First-principles data

Crystal; Case; Functional; Remark; Result
an O vacancy with added N near the interface of amorphous Al2O3 on amorphous InGaZnO4; 1.2 Å into the amorphous Al2O3 from interface 1; r²SCAN; "one site in one model; includes a wider rearrangement of the stack; a lower structure may be missing; an unsure charge correction; not checked against measurements"; binding energy Eb referenced to an isolated N atom, positive for a bound state, for the Fermi level at the valence band maximum of amorphous InGaZnO4 2.33 eV
V_O–N complex near the a-HfO2/a-InGa3Zn2O8 interface; in the amorphous InGa3Zn2O8, 6.3 Å away from interface 1; r²SCAN; "one site in one model; a nearby site is lower; a lower state of another sort isn't counted; a lower structure may be missing; not checked against measurements"; "binding energy Eb referenced to an isolated N atom, positive for a bound state, for the Fermi level at the valence band maximum of amorphous InGa3Zn2O8 2.51 eV; Eb(N) at EF = midgap of a-InGa3Zn2O8 (vs. free N atom, Eb > 0 means bound) 3.67 eV"
V_O–N complex near the a-Al2O3/a-In3GaZn2O8 interface; in the amorphous In3GaZn2O8, 6.7 Å away from interface 2; HISS; "one site in one model; not checked against measurements"; E_bind of N (isolated-atom reference, positive = stable against loss of the atom), same charge 0 with and without the atom 2.67 eV
defect complex of an oxygen vacancy and an added nitrogen atom near the a-SiO2/a-InGaZnO4 heterointerface (model 2); in the amorphous InGaZnO4, 0.5 Å away from interface 1; r²SCAN; "one site in one model; includes a wider rearrangement of the stack; a lower structure may be missing; not checked against measurements"; "binding energy Eb referenced to an isolated N atom, positive for a bound state, for the Fermi level at the valence band maximum of amorphous InGaZnO4 1.29 eV; Eb(N) at EF = midgap of a-InGaZnO4 (vs. free N atom, Eb > 0 means bound) 2.80 eV; energy required to remove the N atom to a free atom, with the Fermi level at the CBM of amorphous InGaZnO4 4.78 eV"
V_O–N complex near the a-Al2O3/a-InGaZn4O7 interface; in the amorphous InGaZn4O7, 2.2 Å away from interface 1; HISS; "one site in one model; a lower structure may be missing; includes a wider rearrangement of the stack; not checked against measurements"; "E_bind of N (isolated-atom reference, positive = stable against loss of the atom), same charge +2 with and without the atom 2.89 eV; Eb(N) at EF = midgap of a-InGaZn4O7 (vs. free N atom, Eb > 0 means bound) 2.89 eV"
V_O–N complex near the a-HfO2/a-InGaZn4O7 interface; in the amorphous InGaZn4O7, 0.6 Å away from interface 1; r²SCAN; "one site in one model; a nearby site is lower; a lower state of another sort isn't counted; includes a wider rearrangement of the stack; a lower structure may be missing; not checked against measurements"; "binding energy Eb referenced to an isolated N atom, positive for a bound state, for the Fermi level at the valence band maximum of amorphous InGaZn4O7 1.76 eV; Eb(N) at EF = midgap of a-InGaZn4O7 (vs. free N atom, Eb > 0 means bound) 2.42 eV; energy required to remove the N atom to a free atom, with the Fermi level at the CBM of amorphous InGaZn4O7 4.11 eV"
V_O–N complex near the a-Al2O3/a-SiO2 interface; in the amorphous Al2O3, 0.6 Å away from interface 1; r²SCAN; "one site in one model; includes a wider rearrangement of the stack; not checked against measurements"; energy required to remove the N atom to a free atom, with the Fermi level at the CBM of amorphous Al2O3 6.77 eV
O vacancy with added N near the interface of monoclinic HfO2(001) on amorphous SiO2; defect depth 0.2 Å from interface 1, host m-HfO2; r²SCAN; "one site in one model; the defect moves or rebonds away from this site; includes a wider rearrangement of the stack; not checked against measurements"; E_bind of N (isolated-atom reference, positive = stable against loss of the atom), same charge +2 with and without the atom 2.17 eV
an O vacancy with added N near the interface of amorphous Al2O3 on amorphous InGa3Zn2O8; 0.8 Å into the amorphous InGa3Zn2O8 from interface 2; HSE06; "one site in one model; a lower structure may be missing; a lower electronic state wasn't relaxed; includes a wider rearrangement of the stack; not checked against measurements"; Eb(N) at EF = midgap of a-InGa3Zn2O8 (vs. free N atom, Eb > 0 means bound) 1.43 eV
O vacancy–N complex near the amorphous Al2O3/bixbyite In2O3(001) interface; 7.3 Å deep in bixbyite-phase In2O3, relative to interface 1; r²SCAN; "one site in one model; includes a wider rearrangement of the stack; not checked against measurements"; binding energy relative to an isolated N atom (positive when bound) with the Fermi level at the valence band maximum of bixbyite In2O3 1.95 eV